DFT results

fluorinated rutile GeO2(110), with 5.6 terminal F and 5.6 bridging F per nm², recoil ejection of F from the surface, outward normal impulse on an outermost fluorine atom bound to 1 surface germanium atom, 1.07 nm² simulation cell at 0 K / RPBE on r2SCAN geometries (remark: not checked against measurements) / ΔE for removal of neutral F to infinity (all atoms frozen): 4.39 eV
Si44O66 model of amorphous SiOₓ with x = 1.5, one HF molecule, at one cell's bottleneck, in a ring of 7 Si and 5 O atoms, centred 2.05 Å from the nearest atom of the undisturbed glass, closest contact H to O 1.43 Å, at the transition state / r2SCAN+rVV10 (remark: the glass is a bond-switching model) / guest harm. vib. freq. (highest, glass fixed): 3070 cm⁻¹ / 2nd largest harmonic wavenumber of the guest species with the host immobilized: 1020 cm⁻¹ / 3rd highest harmonic frequency from the guest-only partial Hessian: 730 cm⁻¹ / 4th highest guest harmonic frequency in the frozen-host approximation: 360 cm⁻¹ / 5th highest guest harmonic frequency in the frozen-host approximation: 210 cm⁻¹
amorphous gallium zinc oxide with an atomic Ga:Zn ratio of 1:5, O atom (bonded to 4 Zn; 3.33 Å from the defect) at an O vacancy holding one H (charge -1; as H on metal; the missing O was bonded to 4 Zn; nearest metals Zn at 1.6 Å, Zn at 1.8 Å, Zn at 1.8 Å, Zn at 2.5 Å and Zn at 3.4 Å) / LAK on r2SCAN geometries (remark: such values missed their lab check; a learned potential made the glass; metals trap two of the electrons, and in HSE06 such forms are almost never as stable as charge +1) / ¹⁷O quadrupole coupling constant (C_Q): 1.74 MHz
amorphous indium gallium oxide with an atomic In:Ga ratio of 3:1, Ga atom (bonded to 4 O at 1.81 to 1.96 Å), defect-free, melt-quenched sample 8 / HSE06 on r2SCAN geometries (remark: such values missed their lab check; a learned potential made the glass) / ⁷¹Ga quadrupole coupling C_Q (eQV_zz/h): 28.8 MHz
N-vacancy defect near the interface of pseudomorphically strained Al0.5Ga0.5N on GaN(0001), 1.6 Å deep in GaN from interface 1, the Ga-polar (0001) face of GaN in contact with Al0.5Ga0.5N, 4-fold Ga coordinated / TASK (remark: one site in one model; one charge is only metastable; the same calculation in HSE06 missed its lab check) / (+3/+1) charge transition level above the VBM of GaN: -0.07 eV / (+2/+1) charge transition level above the VBM of GaN: -0.14 eV
ceria (CeO2) (space group Fm-3m), B on O's site / r2SCAN with HSE06 band edges (remark: a further charge may be stable) / maximum stable charge state, q_max: 5 e / lowest stable charge state: 4 e
amorphous Si2N2O terminated with 1.7 NH2, 3.4 OH and 3.4 NH groups per nm², etch step (*N)(*O)2Si(NH2) + HF(g) + HF(g) → (*O)2SiF(NH2) + *NH + HF(g) (HF breaking the Si-N back bond, with a second HF as the proton's relay), cleavage of the 1.72 Å bond of the Si initially coordinated by O at 1.63 and 1.64 Å and N at 1.71 and 1.72 Å, cell area 1.18 nm² / HSE06-D3(BJ)//r2SCAN+rVV10 (remark: not checked against measurements; its edge-sharing tetrahedra may be unusually reactive; one patch of a glass that a learned potential made; one site of one small amorphous model; the surface is metastable, as it has a lower form) / overall reaction energy (isolated reactants to isolated products): -0.43 eV / energy change on forming the adsorbed products from the separated reactants: -0.85 eV / desorption energy E_des of the volatile product: 0.42 eV
Ga3AlP4 (space group P-43m), Sb on Al's site, an ordered alloy / DFT-r2SCAN / no. of unpaired e⁻ (charge +2): 0.0 / no. of unpaired e⁻ (charge +1): 1 / no. of unpaired e⁻ (charge 0): 0.0 / m_loc(Sb), q = +1, PAW-sphere projection: 0.09 μB
reaction SiH3Cl* → SiH2Cl* + H* on Si-terminated TaSi2(10-12) precovered with 7.9 CH3 per nm², lateral cell area: 1.53 nm² / RPBE//rev-vdW-DF2 (remark: the layer has a lower arrangement that the search missed; the surface itself rearranges) / E_TS(covered) − E_TS(clean), both relative to the gas phase: 1.11 eV
ZnO, Li–Li defect pair (Li_{Zn}–Li_{Zn}), charge -1, spin 1/2, about C1 symmetry, nucleus: Li with 3 O at 1.88 to 1.90 Å, part of the defect, 2.49 Å from the atom with the most spin / DFT-HSE06 / smallest-magnitude principal component of the ⁷Li HFC tensor: 1.53 MHz / ⁷Li A-tensor eigenvalue with the second-largest absolute value: -5.10 MHz / largest-magnitude principal component of the ⁷Li HFC tensor: -5.12 MHz
Ru2Al3 (space group I4/mmm, #139), P in an interstitial position (P_{i}), most stable position, P coordination: 2 Al + 4 Ru / DFT-r2SCAN / ħω_min of the three P normal modes (frozen host): 55 meV / P LVM energy (middle of 3 modes, fixed host): 55 meV / highest vibrational mode energy ħω of P (host atoms fixed): 56 meV
Ti(CH3)2Cp2 adsorbed on Si-terminated C54-TiSi2(111) precovered with 13.2 H per nm², lateral cell area: 1.82 nm² / rev-vdW-DF2 (remark: the surface itself rearranges; the layer rearranges into a lower form than its reference; the layer has a lower arrangement that the search missed; the search may have missed a lower arrangement of the layer; may include a further rebuilding of the surface) / longest Ti-C bond length in the adsorbate: 2.45 Å / length of the longest C-C bond within the adsorbed species: 1.43 Å